PBE0-D3(BJ) on r²SCAN+rVV10 geometries run on amorphous Al2O3, reaction Al-O + H2 → Al-H + H-O of one molecule with one Al-O bond, at one 1.83 Å bond picked as typical, with the attacked Al bonded to 5 O, and the leaving O to 3 Al at angles of 98° and 107° to the bond (remark: the same calculation in r2SCAN+rVV10 missed its lab check on reaction energies; a learned potential made the glass; other bonds change too; the search is unsure in glasses with a metal) finished: energy change on reaction, starting from the free gas and the gas-free glass (negative when favoured) = 1.44 eV
one-shot HSE06 on r²SCAN+rVV10 orbitals and geometries run on free-standing ZrO2 slab (parent phase: antipolar orthorhombic Pbca, orientation: (100), cation layers: 6), indexed on a 10.1 × 5.3 × 5.1 Å cell, with 2 HCl taken up on each face per 27 Å² cell (remark: not checked against measurements; sensitive to the arrangement of H) finished: ionisation potential shift relative to the clean slab (measured from the bulk valence band maximum, averaged over the two faces) = 1.09 eV